At the r²SCAN level, CuInSn [#166] shows a N(E) within ~0.2 eV of E_F of 0.354 states/eV per atom, an orientationally averaged unscreened plasma frequency of 7.335 eV, an unscreened plasma energy in the basal plane of 7.253 eV, a c-axis Drude plasma frequency of 7.498 eV, a product of resistivity and electron mean free path, averaged over directions of 11.07 10⁻¹⁶ Ω m² and a basal-plane ρλ of 11.19 10⁻¹⁶ Ω m². At the AM05 level, Ag2Pd3Zn [#123] shows a N(E) within ~0.2 eV of E_F of 0.313 states/eV per atom. At the r²SCAN level, Sr2Ge3Al [#187] (remark: doubtful) shows a N(E) within ~0.2 eV of E_F of 0.408 states/eV per atom. According to GGA-PBEsol, Ca2Pd3In [R-3m] has a N(E) within ~0.2 eV of E_F of 0.430 states/eV per atom, a modulus of rigidity (Hill average) of 37.29 GPa, a Young's modulus (Voigt–Reuss–Hill average) of 98.58 GPa, a C11 of 149.1 GPa, a C12 of 51.18 GPa and a C13 of 65.24 GPa.